| Crystal | Symmetry | System | Method | Result |
|---|---|---|---|---|
| (100)-oriented TaNi5 surface | Cmmm, No. 65 | 9.0 Å film | r²SCAN | mean NN distance 2.442 angstrom; film thickness (nucleus to nucleus) 7.218 angstrom; minimum nearest-neighbour distance 2.400 angstrom |
| (010)-oriented Cu5Sb surface | C2/m, No. 12 | 5.6 Å film | r²SCAN | mean NN distance 2.487 angstrom; film thickness (nucleus to nucleus) 4.683 angstrom; minimum nearest-neighbour distance 2.432 angstrom |
| Zr3RuO | - | slab model of the (110) surface, about 9 Å thick (on the ordered crystal's own axes), with Sn for the outermost Zr | GGA-PBEsol | mean NN distance 2.348 angstrom; thickness excluding van der Waals radii 8.630 angstrom; distance from a substituted site to the nearest host atom in the film 2.737 angstrom |
| (010)-oriented Sc3Zn4Al2 surface | C2/m, No. 12 | 4.3 Å film | r²SCAN | mean NN distance 2.642 angstrom; film thickness (nucleus to nucleus) 2.504 angstrom |